Relaxed structures from a DFT study of interstitial H at the coincidence interface of NiAl(110) with N-terminated wurtzite AlN(000-1)

They can include metastable forms and reference structures, such as a clean host or a free molecule. Learned potentials proposed many of the starting structures, and made any amorphous part.

A periodic cell (Al98HN44Ni54), relaxed in r2SCAN with the first 38 atoms held:
197
Lattice="0 8.0993 0 -11.4542 0 0 0.2327 -0.3445 24.4566" pbc="T T T"
N -10.831 3.317 20.547
N -6.683 7.758 20.545
N -9.78 0.406 20.621
N -1.451 1.138 20.65
N -4.585 1.871 20.622
N -7.696 2.583 20.568
N -2.509 4.079 20.589
N -5.62 4.825 20.615
N -8.712 5.543 20.612
N -0.382 6.274 20.596
N -3.549 7.023 20.559
Al -2.155 5.847 21.09
Al -3.206 0.655 21.216
Al -6.334 1.389 21.159
Al -9.443 2.183 21.192
Al -1.115 2.923 21.241
Al -10.458 5.036 21.162
Al -5.301 6.611 21.161
Al -0.059 -0.08 21.291
Al -4.247 3.633 21.283
Al -7.349 4.309 21.256
Al -8.4 7.311 21.261
Ni -6.362 7.704 23.45
Ni -9.267 3.592 23.529
Ni -3.523 7.71 23.565
Al -10.706 1.596 23.739
Al -7.821 1.606 23.709
Al -4.938 1.633 23.685
Al -2.098 1.623 23.724
Ni -6.432 3.643 23.675
Ni -0.684 3.629 23.657
Ni -3.584 3.658 23.727
Al -7.819 5.661 23.746
Ni -9.199 7.661 23.707
Ni -0.631 7.693 23.741
Al -10.674 5.668 23.791
Al -4.978 5.652 23.759
Al -2.094 5.662 23.805
Al -10.908 3.973 1.225
Al -8.071 3.974 1.227
Al -8.018 8.03 1.223
Al -5.205 8.043 1.182
Al -2.357 8.038 1.234
Ni -9.473 1.93 1.267
Ni -0.91 1.95 1.297
Ni -6.617 1.978 1.269
Ni -3.778 1.981 1.298
Al -5.207 3.987 1.268
Al -2.332 3.987 1.257
Ni -9.456 6.005 1.324
Ni -6.63 5.992 1.334
Ni -3.791 6.016 1.3
Ni -0.888 6.011 1.302
Al -10.904 8.027 1.268
Ni -6.605 8.035 3.25
Al -10.929 1.959 3.279
Al -8.053 1.956 3.278
Al -5.179 1.959 3.282
Al -2.336 1.96 3.296
Ni -9.491 3.983 3.257
Ni -6.621 3.986 3.307
Ni -3.752 3.984 3.32
Ni -0.906 3.978 3.278
Al -10.925 6.003 3.313
Al -8.054 6.008 3.329
Al -5.184 6.01 3.32
Al -2.33 6.007 3.311
Ni -9.482 8.032 3.29
Ni -3.766 8.036 3.257
Ni -0.915 8.032 3.278
Ni -6.583 1.957 5.247
Al -10.938 -0.067 5.298
Al -5.17 -0.072 5.311
Al -2.344 -0.067 5.325
Ni -9.52 1.947 5.261
Ni -3.741 1.97 5.319
Ni -0.925 1.953 5.303
Al -10.941 3.985 5.31
Al -8.073 3.985 5.296
Al -5.178 3.982 5.339
Ni -9.521 6.016 5.349
Ni -6.599 5.982 5.338
Ni -3.738 5.993 5.342
Al -8.035 8.023 5.288
Al -2.309 3.986 5.37
Ni -0.907 6.022 5.351
Al -8.033 1.956 7.179
Ni -9.507 -0.08 7.285
Ni -6.586 -0.084 7.315
Ni -0.895 -0.062 7.329
Al -10.957 1.982 7.307
Al -5.193 1.972 7.327
Ni -9.497 3.966 7.298
Ni -6.654 4.007 7.334
Al -8.062 6.017 7.321
Ni -3.744 -0.045 7.387
Al -2.333 1.964 7.398
Ni -3.77 3.987 7.405
Ni -0.882 3.979 7.449
Al -10.913 5.96 7.414
Al -5.176 6.019 7.374
Al -2.32 6.005 7.403
Ni -9.426 1.936 9.092
Ni -6.745 2.073 9.214
Al -10.834 -0.062 9.329
Al -8.041 0.062 9.258
Al -2.236 -0.065 9.379
Al -5.251 -0.02 9.373
Ni -0.814 1.897 9.419
Ni -3.876 1.967 9.45
Ni -10.773 3.963 9.43
Al -8.222 4.005 9.394
Al -5.296 4.041 9.369
Al -2.352 3.95 9.413
Ni -9.415 6.131 9.411
Ni -6.695 6.102 9.384
Ni -3.752 6.044 9.472
Ni -0.847 5.981 9.46
H -10.784 3.764 11.036
Ni -3.678 -0.042 11.206
Al -10.337 1.953 11.217
Ni -0.617 -0.079 11.287
Al -5.733 1.951 11.291
Ni -0.923 3.664 11.271
Ni -3.97 3.847 11.31
Ni -6.812 4.348 11.268
Al -10.784 5.651 11.304
Al -8.065 6.476 11.315
Al -2.258 5.925 11.414
Al -5.194 6.132 11.359
Al -2.424 1.903 11.485
N -9.55 2.135 12.974
N -8.355 7.25 13.039
N -3.16 0.766 13.111
N -6.261 1.455 13.062
N -0.094 -0.046 13.206
N -1.182 2.906 13.177
N -7.378 4.375 13.175
N -10.513 5.191 13.162
N -5.276 6.573 13.209
N -4.228 3.66 13.274
N -2.17 5.883 13.3
Al -9.783 0.363 13.633
Al -7.746 2.608 13.566
Al -10.866 3.388 13.676
Al -3.536 7.091 13.749
Al -6.637 7.795 13.664
Al -1.401 1.134 13.804
Al -4.551 1.915 13.783
Al -2.511 4.118 13.787
Al -5.635 4.797 13.771
Al -8.744 5.531 13.768
Al -0.432 6.341 13.814
N -7.718 2.587 15.531
N -9.769 0.381 15.559
N -10.82 3.344 15.589
N -8.743 5.546 15.64
N -6.669 7.772 15.579
N -1.449 1.137 15.672
N -4.574 1.865 15.658
N -2.489 4.086 15.688
N -5.626 4.812 15.662
N -0.406 6.29 15.694
N -3.542 7.055 15.654
Al -0.052 -0.046 16.228
Al -6.34 1.424 16.18
Al -9.442 2.139 16.16
Al -1.111 2.902 16.226
Al -4.243 3.634 16.231
Al -7.371 4.337 16.189
Al -10.482 5.093 16.225
Al -2.163 5.85 16.235
Al -5.297 6.581 16.196
Al -8.404 7.311 16.193
Al -3.197 0.697 16.256
N -0.069 -0.021 18.126
N -3.2 0.722 18.143
N -6.331 1.444 18.085
N -9.448 2.164 18.069
N -1.119 2.912 18.116
N -4.254 3.652 18.125
N -7.371 4.373 18.096
N -10.478 5.114 18.118
N -2.161 5.868 18.136
N -5.3 6.599 18.097
N -8.42 7.33 18.091
Al -9.782 0.421 18.714
Al -1.448 1.163 18.736
Al -4.59 1.902 18.709
Al -7.71 2.621 18.671
Al -10.825 3.35 18.668
Al -2.506 4.096 18.693
Al -5.631 4.837 18.701
Al -8.729 5.57 18.7
Al -0.398 6.314 18.69
Al -3.554 7.056 18.67
Al -6.679 7.785 18.658

A periodic cell (Al98HN44Ni54), relaxed in r2SCAN with the first 38 atoms held:
197
Lattice="0 8.0993 0 -11.4542 0 0 0.2327 -0.3445 24.4566" pbc="T T T"
N -10.831 3.317 20.547
N -6.683 7.758 20.545
N -9.78 0.406 20.621
N -1.451 1.138 20.65
N -4.585 1.871 20.622
N -7.696 2.583 20.568
N -2.509 4.079 20.589
N -5.62 4.825 20.615
N -8.712 5.543 20.612
N -0.382 6.274 20.596
N -3.549 7.023 20.559
Al -2.155 5.847 21.09
Al -3.206 0.655 21.216
Al -6.334 1.389 21.159
Al -9.443 2.183 21.192
Al -1.115 2.923 21.241
Al -10.458 5.036 21.162
Al -5.301 6.611 21.161
Al -0.059 -0.08 21.291
Al -4.247 3.633 21.283
Al -7.349 4.309 21.256
Al -8.4 7.311 21.261
Ni -6.362 7.704 23.45
Ni -9.267 3.592 23.529
Ni -3.523 7.71 23.565
Al -10.706 1.596 23.739
Al -7.821 1.606 23.709
Al -4.938 1.633 23.685
Al -2.098 1.623 23.724
Ni -6.432 3.643 23.675
Ni -0.684 3.629 23.657
Ni -3.584 3.658 23.727
Al -7.819 5.661 23.746
Ni -9.199 7.661 23.707
Ni -0.631 7.693 23.741
Al -10.674 5.668 23.791
Al -4.978 5.652 23.759
Al -2.094 5.662 23.805
Al -10.906 3.976 1.223
Al -8.069 3.977 1.226
Al -8.016 8.035 1.225
Al -5.203 8.047 1.184
Al -2.354 8.042 1.235
Ni -9.471 1.934 1.272
Ni -6.616 1.982 1.27
Ni -3.774 1.984 1.299
Ni -0.905 1.952 1.298
Al -5.205 3.991 1.267
Al -2.328 3.99 1.255
Ni -9.454 6.009 1.324
Ni -6.628 5.997 1.331
Ni -3.788 6.02 1.299
Ni -0.885 6.014 1.3
Al -10.901 8.031 1.269
Al -10.925 1.968 3.284
Al -8.052 1.966 3.282
Al -5.177 1.97 3.283
Al -2.326 1.969 3.297
Ni -9.49 3.992 3.256
Ni -6.619 3.998 3.304
Ni -3.745 3.993 3.313
Ni -0.899 3.987 3.277
Al -10.923 6.013 3.312
Al -8.05 6.02 3.326
Al -5.179 6.022 3.317
Al -2.324 6.018 3.308
Ni -9.48 8.039 3.297
Ni -6.603 8.047 3.256
Ni -3.76 8.047 3.26
Ni -0.908 8.04 3.28
Al -8.037 -0.056 5.295
Al -5.164 -0.055 5.309
Al -10.93 -0.046 5.309
Al -2.331 -0.047 5.326
Ni -9.519 1.968 5.271
Ni -6.584 1.975 5.252
Ni -3.73 1.985 5.312
Ni -0.91 1.976 5.318
Al -10.939 4.004 5.316
Al -8.068 4.002 5.29
Al -5.164 4.001 5.322
Ni -9.517 6.031 5.337
Ni -6.594 6.004 5.332
Ni -3.727 6.017 5.337
Ni -0.902 6.046 5.349
Al -2.303 4.005 5.364
Al -8.04 1.981 7.198
Ni -6.584 -0.063 7.312
Ni -9.512 -0.041 7.31
Ni -0.877 -0.031 7.337
Al -5.174 1.982 7.313
Ni -9.48 4.01 7.283
Ni -6.622 4.017 7.298
Al -8.055 6.048 7.312
Ni -3.731 -0.034 7.379
Al -10.935 2.018 7.353
Al -2.331 1.978 7.394
Ni -3.763 4.011 7.392
Ni -0.893 4.002 7.443
Al -10.912 5.985 7.41
Al -5.169 6.039 7.367
Al -2.309 6.024 7.404
Ni -9.386 1.965 9.189
Ni -6.699 2.069 9.193
Al -8.025 0.064 9.264
Al -8.114 4.058 9.297
Al -10.833 -0.059 9.358
Al -2.235 -0.084 9.374
Al -5.234 -0.018 9.368
Ni -0.862 1.894 9.43
Ni -10.804 3.935 9.435
Al -2.36 3.952 9.409
Al -5.283 4.053 9.357
Ni -9.424 6.115 9.409
Ni -6.686 6.124 9.391
Ni -3.873 1.968 9.451
Ni -0.817 5.938 9.487
Ni -3.747 6.04 9.472
H -9.578 3.171 10.225
Ni -3.67 -0.062 11.207
Ni -0.659 -0.055 11.29
Al -10.555 1.97 11.291
Al -5.745 1.953 11.291
Ni -0.958 3.646 11.274
Ni -3.983 3.846 11.311
Ni -6.807 4.354 11.261
Al -10.754 5.451 11.297
Al -8.08 6.481 11.313
Al -2.26 5.909 11.416
Al -5.196 6.132 11.361
Al -2.45 1.893 11.493
N -9.581 2.129 12.98
N -8.364 7.242 13.041
N -3.17 0.759 13.112
N -6.273 1.45 13.059
N -0.103 -0.055 13.199
N -1.189 2.898 13.181
N -7.384 4.366 13.168
N -10.51 5.164 13.168
N -5.283 6.567 13.211
N -4.236 3.652 13.277
N -2.174 5.876 13.301
Al -9.791 0.355 13.629
Al -7.767 2.6 13.558
Al -10.874 3.378 13.697
Al -3.542 7.083 13.749
Al -6.646 7.789 13.663
Al -1.41 1.122 13.808
Al -4.564 1.908 13.785
Al -2.519 4.111 13.788
Al -5.643 4.789 13.768
Al -8.742 5.522 13.768
Al -0.432 6.33 13.801
N -7.727 2.582 15.527
N -9.775 0.374 15.558
N -10.829 3.338 15.602
N -8.747 5.54 15.639
N -6.675 7.767 15.578
N -1.455 1.13 15.674
N -4.581 1.86 15.658
N -2.495 4.08 15.688
N -5.632 4.806 15.661
N -0.408 6.283 15.686
N -3.547 7.049 15.654
Al -0.056 -0.054 16.226
Al -6.347 1.42 16.179
Al -9.448 2.131 16.162
Al -1.119 2.896 16.23
Al -4.249 3.63 16.231
Al -7.376 4.33 16.189
Al -10.486 5.089 16.227
Al -2.166 5.845 16.232
Al -5.302 6.575 16.195
Al -8.41 7.306 16.192
Al -3.204 0.691 16.257
N -0.072 -0.024 18.124
N -3.203 0.719 18.143
N -6.335 1.442 18.084
N -9.451 2.16 18.07
N -1.123 2.909 18.119
N -4.257 3.65 18.125
N -7.375 4.369 18.096
N -10.481 5.112 18.119
N -2.163 5.866 18.133
N -5.303 6.596 18.096
N -8.423 7.326 18.09
Al -9.785 0.417 18.714
Al -1.451 1.159 18.736
Al -4.593 1.899 18.709
Al -7.714 2.618 18.671
Al -10.828 3.347 18.667
Al -2.509 4.094 18.693
Al -5.634 4.835 18.7
Al -8.731 5.568 18.7
Al -0.401 6.311 18.691
Al -3.556 7.052 18.67
Al -6.681 7.782 18.657

A periodic cell (Al98HN44Ni54), relaxed in r2SCAN with the first 38 atoms held:
197
Lattice="0 8.0993 0 -11.4542 0 0 0.2327 -0.3445 24.4566" pbc="T T T"
N -10.831 3.317 20.547
N -6.683 7.758 20.545
N -9.78 0.406 20.621
N -1.451 1.138 20.65
N -4.585 1.871 20.622
N -7.696 2.583 20.568
N -2.509 4.079 20.589
N -5.62 4.825 20.615
N -8.712 5.543 20.612
N -0.382 6.274 20.596
N -3.549 7.023 20.559
Al -2.155 5.847 21.09
Al -3.206 0.655 21.216
Al -6.334 1.389 21.159
Al -9.443 2.183 21.192
Al -1.115 2.923 21.241
Al -10.458 5.036 21.162
Al -5.301 6.611 21.161
Al -0.059 -0.08 21.291
Al -4.247 3.633 21.283
Al -7.349 4.309 21.256
Al -8.4 7.311 21.261
Ni -6.362 7.704 23.45
Ni -9.267 3.592 23.529
Ni -3.523 7.71 23.565
Al -10.706 1.596 23.739
Al -7.821 1.606 23.709
Al -4.938 1.633 23.685
Al -2.098 1.623 23.724
Ni -6.432 3.643 23.675
Ni -0.684 3.629 23.657
Ni -3.584 3.658 23.727
Al -7.819 5.661 23.746
Ni -9.199 7.661 23.707
Ni -0.631 7.693 23.741
Al -10.674 5.668 23.791
Al -4.978 5.652 23.759
Al -2.094 5.662 23.805
Al -10.907 3.969 1.225
Al -8.071 3.97 1.227
Al -8.016 8.027 1.223
Al -5.205 8.041 1.183
Al -2.356 8.036 1.233
Ni -9.473 1.924 1.272
Ni -0.909 1.946 1.299
Ni -6.617 1.975 1.269
Ni -3.776 1.979 1.298
Al -5.207 3.984 1.269
Al -2.33 3.984 1.258
Ni -9.456 6.001 1.325
Ni -6.63 5.989 1.334
Ni -3.79 6.012 1.3
Ni -0.887 6.006 1.3
Al -10.904 8.024 1.266
Al -10.93 1.954 3.282
Al -8.052 1.95 3.279
Al -5.182 1.954 3.284
Al -2.332 1.955 3.298
Ni -9.491 3.974 3.261
Ni -6.623 3.981 3.311
Ni -3.752 3.978 3.32
Ni -0.902 3.972 3.283
Al -10.925 5.997 3.312
Al -8.054 6.002 3.328
Al -5.182 6.005 3.32
Al -2.33 6.002 3.309
Ni -9.481 8.025 3.284
Ni -6.605 8.028 3.253
Ni -3.765 8.033 3.254
Ni -0.913 8.026 3.275
Al -10.937 -0.068 5.299
Al -2.342 -0.072 5.319
Ni -9.519 1.943 5.258
Ni -6.592 1.949 5.253
Ni -3.737 1.965 5.313
Ni -0.916 1.955 5.317
Al -10.933 3.98 5.323
Al -8.078 3.979 5.303
Al -5.178 3.977 5.336
Ni -9.522 6.023 5.336
Ni -6.601 5.979 5.335
Ni -3.735 5.986 5.343
Ni -0.907 6.017 5.346
Al -8.042 8.019 5.29
Al -5.165 8.021 5.304
Al -2.309 3.981 5.367
Al -8.051 1.948 7.194
Ni -9.523 -0.088 7.297
Ni -6.574 -0.094 7.299
Ni -0.898 -0.061 7.315
Al -10.932 1.976 7.342
Al -5.181 1.96 7.312
Ni -9.488 3.96 7.328
Ni -6.651 3.995 7.328
Al -8.068 6 7.314
Ni -3.737 -0.062 7.383
Al -2.332 1.951 7.399
Ni -3.772 3.979 7.405
Ni -0.892 3.961 7.437
Al -10.923 5.947 7.402
Al -5.174 6.007 7.371
Al -2.31 5.992 7.408
Al -8.019 -0.013 9.208
Ni -9.385 1.867 9.198
Ni -6.702 2.052 9.182
Al -10.88 -0.112 9.336
Al -2.234 -0.095 9.37
Al -5.245 -0.037 9.37
Ni -0.816 1.885 9.431
Ni -3.878 1.953 9.446
Ni -10.794 3.895 9.425
Al -2.358 3.93 9.41
Al -8.217 3.99 9.401
Al -5.297 4.029 9.368
Ni -9.445 6.085 9.407
Ni -6.696 6.081 9.386
Ni -0.815 5.907 9.495
Ni -3.747 6.023 9.474
H -8.914 1.204 10.489
Ni -3.674 -0.073 11.199
Al -10.41 2.192 11.242
Ni -0.681 -0.04 11.289
Al -5.726 1.958 11.29
Ni -0.948 3.631 11.272
Ni -3.973 3.84 11.312
Ni -6.812 4.341 11.273
Al -10.725 5.379 11.295
Al -8.082 6.466 11.309
Al -2.248 5.904 11.415
Al -5.195 6.12 11.36
Al -2.45 1.88 11.481
N -9.561 2.167 12.992
N -8.359 7.254 13.028
N -3.164 0.764 13.106
N -6.265 1.458 13.058
N -0.099 -0.043 13.183
N -1.181 2.914 13.194
N -7.373 4.381 13.181
N -10.5 5.172 13.177
N -5.276 6.574 13.207
N -4.229 3.661 13.277
N -2.165 5.882 13.298
Al -9.791 0.379 13.605
Al -7.75 2.616 13.572
Al -10.873 3.39 13.715
Al -3.534 7.09 13.746
Al -6.641 7.797 13.657
Al -1.401 1.135 13.8
Al -4.555 1.915 13.784
Al -2.511 4.119 13.791
Al -5.633 4.8 13.774
Al -8.736 5.536 13.773
Al -0.422 6.343 13.794
N -9.77 0.385 15.545
N -7.717 2.591 15.535
N -10.824 3.346 15.614
N -8.742 5.549 15.643
N -6.67 7.774 15.575
N -1.45 1.137 15.669
N -4.574 1.866 15.658
N -2.491 4.088 15.691
N -5.625 4.814 15.665
N -0.402 6.292 15.682
N -3.541 7.056 15.651
Al -0.05 -0.045 16.22
Al -6.34 1.425 16.18
Al -9.441 2.137 16.162
Al -1.116 2.901 16.232
Al -4.244 3.636 16.233
Al -7.37 4.34 16.192
Al -10.482 5.099 16.229
Al -2.16 5.853 16.231
Al -5.297 6.583 16.195
Al -8.407 7.317 16.188
Al -3.197 0.697 16.255
N -0.068 -0.02 18.122
N -3.2 0.722 18.142
N -6.331 1.445 18.085
N -9.447 2.163 18.071
N -1.121 2.912 18.12
N -4.255 3.653 18.126
N -7.372 4.374 18.098
N -10.479 5.117 18.121
N -2.16 5.87 18.133
N -5.3 6.601 18.096
N -8.42 7.332 18.088
Al -9.782 0.421 18.713
Al -1.448 1.162 18.735
Al -4.59 1.902 18.709
Al -7.71 2.622 18.671
Al -10.826 3.35 18.666
Al -2.507 4.097 18.692
Al -5.631 4.839 18.701
Al -8.729 5.573 18.7
Al -0.398 6.316 18.69
Al -3.553 7.056 18.669
Al -6.679 7.786 18.657

A slab (Al98HN44Ni54, net moment 5.8 μB), relaxed in r2SCAN with the first 38 atoms held:
197
Lattice="0 8.0993 0 -11.4542 0 0 0 0 35.66" pbc="T T F"
N -9.78 0.406 13.835
N -4.585 1.871 13.835
N -7.696 2.583 13.781
N -10.831 3.317 13.76
N -2.509 4.079 13.802
N -5.62 4.825 13.829
N -8.712 5.543 13.826
N -0.382 6.274 13.809
N -3.549 7.023 13.772
N -6.683 7.758 13.758
N -1.451 1.138 13.863
Al -2.155 5.847 14.304
Al -3.206 0.655 14.429
Al -6.334 1.389 14.372
Al -9.443 2.183 14.405
Al -10.458 5.036 14.375
Al -5.301 6.611 14.374
Al -1.115 2.923 14.454
Al -4.247 3.633 14.496
Al -7.349 4.309 14.469
Al -8.4 7.311 14.474
Al -0.059 8.02 14.504
Ni -9.267 3.592 16.743
Ni -6.362 7.704 16.664
Ni -3.523 7.71 16.779
Al -7.821 1.606 16.923
Al -4.938 1.633 16.898
Al -2.098 1.623 16.938
Ni -6.432 3.643 16.889
Ni -0.684 3.629 16.87
Ni -3.584 3.658 16.941
Ni -9.199 7.661 16.92
Al -10.706 1.596 16.952
Al -10.674 5.668 17.004
Al -7.819 5.661 16.959
Al -4.978 5.652 16.973
Al -2.094 5.662 17.019
Ni -0.631 7.693 16.954
H -8.417 7.342 5.38
N -8.407 7.339 6.403
N -4.246 3.662 6.54
N -10.49 5.134 6.525
N -0.07 8.069 6.504
N -3.201 0.722 6.625
N -6.334 1.44 6.556
N -9.446 2.186 6.632
N -1.121 2.917 6.632
N -7.369 4.4 6.621
N -2.161 5.872 6.641
N -5.293 6.609 6.557
Al -9.832 0.39 6.946
Al -1.397 1.101 6.948
Al -4.626 1.933 6.925
Al -5.57 4.859 6.923
Al -8.798 5.58 6.949
Al -0.354 6.328 6.911
Al -6.63 7.792 6.936
Al -7.655 2.595 6.969
Al -10.813 3.432 6.97
Al -2.549 4.084 6.974
Al -3.595 7.04 6.978
N -9.761 0.39 8.879
N -1.462 1.146 8.892
N -4.561 1.857 8.897
N -7.715 2.626 8.906
N -10.826 3.324 8.912
N -2.482 4.086 8.912
N -5.631 4.805 8.894
N -8.726 5.571 8.882
N -0.42 6.289 8.905
N -3.52 7.029 8.921
N -6.687 7.757 8.895
Al -3.196 0.696 9.441
Al -6.319 1.419 9.377
Al -9.447 2.145 9.431
Al -1.121 2.893 9.439
Al -4.248 3.627 9.395
Al -7.366 4.382 9.432
Al -10.484 5.109 9.383
Al -2.144 5.844 9.443
Al -5.298 6.574 9.378
Al -0.073 8.052 9.39
Al -8.406 7.315 9.451
N -6.323 1.446 11.325
N -9.449 2.169 11.345
N -4.251 3.654 11.337
N -10.478 5.123 11.335
N -5.292 6.595 11.325
N -0.08 8.081 11.342
N -3.198 0.718 11.366
N -1.13 2.911 11.353
N -7.368 4.39 11.354
N -2.156 5.86 11.37
N -8.425 7.332 11.358
Al -6.67 7.784 11.84
Al -9.794 0.42 11.907
Al -1.452 1.158 11.919
Al -4.585 1.901 11.884
Al -7.701 2.623 11.859
Al -10.831 3.359 11.852
Al -2.511 4.093 11.882
Al -5.621 4.839 11.887
Al -8.736 5.572 11.898
Al -0.395 6.315 11.869
Al -3.549 7.051 11.851
Ni -9.24 1.586 18.946
Ni -6.389 1.629 18.949
Al -10.67 3.628 18.893
Al -7.84 3.628 18.89
Al -4.98 3.64 18.932
Al -2.098 3.641 18.926
Al -10.669 7.684 18.941
Al -7.79 7.687 18.893
Al -4.976 7.698 18.853
Al -2.121 7.695 18.911
Ni -3.549 1.633 18.978
Ni -0.672 1.609 18.973
Ni -6.403 5.649 19.004
Ni -9.223 5.662 18.997
Ni -3.56 5.671 18.975
Ni -0.651 5.666 18.977
Ni -9.248 3.633 20.929
Ni -0.658 3.637 20.934
Ni -6.388 7.688 20.926
Ni -3.546 7.69 20.931
Al -10.68 1.613 20.96
Al -7.822 1.609 20.961
Al -4.969 1.613 20.965
Al -2.101 1.614 20.971
Ni -6.405 3.638 20.971
Ni -3.535 3.642 20.97
Al -10.68 5.66 20.985
Al -7.826 5.663 21
Al -4.965 5.666 20.987
Al -2.097 5.665 20.98
Ni -9.239 7.687 20.975
Ni -0.668 7.69 20.959
Ni -9.254 1.596 22.976
Ni -6.393 1.619 22.971
Ni -3.541 1.618 22.976
Ni -0.655 1.602 22.976
Al -10.679 3.636 22.981
Al -7.843 3.633 22.989
Al -4.972 3.637 22.993
Al -2.075 3.64 22.985
Ni -6.396 5.645 23.006
Ni -9.265 5.672 23.029
Ni -3.532 5.652 22.997
Ni -0.65 5.671 23.011
Al -10.682 7.685 22.992
Al -7.809 7.686 23
Al -4.972 7.686 22.987
Al -2.109 7.684 22.986
Al -10.679 1.642 25.008
Al -7.815 1.607 24.989
Al -4.985 1.622 25.012
Al -2.111 1.611 24.951
Ni -9.237 3.635 25.023
Ni -6.437 3.647 25.034
Ni -3.533 3.646 24.987
Ni -0.629 3.636 25.029
Al -7.821 5.673 25.018
Al -4.976 5.672 25.018
Al -2.094 5.677 24.999
Ni -9.261 7.686 25.034
Ni -3.569 7.693 25.028
Ni -0.629 7.687 25.016
Al -10.677 5.626 25.076
Ni -6.394 7.695 25.058
Ni -9.27 1.586 26.932
Ni -0.711 1.635 26.917
Ni -3.509 1.614 26.969
Ni -6.427 1.668 27.029
Al -4.937 3.662 26.974
Al -2.095 3.667 26.963
Ni -9.183 5.714 27.022
Ni -6.44 5.67 27.038
Ni -3.54 5.714 27.007
Ni -0.679 5.694 27.029
Al -2.088 7.706 26.977
Ni -10.608 3.663 27.109
Al -10.638 7.696 27.112
Al -7.828 7.742 27.11
Al -5.035 7.718 27.13
Al -7.941 3.566 27.151
Al -10.779 1.824 28.825
Ni -6.197 3.733 28.888
Ni -3.488 3.685 28.912
Ni -0.831 3.694 28.883
Ni -3.461 7.733 28.909
Ni -0.74 7.74 28.895
Al -4.913 1.663 29.024
Al -10.663 5.523 28.967
Al -7.891 5.432 29.06
Al -4.91 5.719 29.1
Al -2.112 1.65 29.152
Al -2.1 5.723 29.172
